DFT results

Crystal  System  Functional  Quadrupole coupling eQVzz/h of ²⁷Al [MHz]  Net spin on the atom (in its Voronoi cell) [electrons]
corundum (alumina)  defect pair of a La-for-Al substitution and a La-for-Al substitution, charge -1, spin 1/2, about C1 symmetry, nucleus: Al with 6 O at 1.79 to 2.08 Å, 2.98 Å from the atom with the most spin  PBEsol on HSE06 geometries  5.93  0.034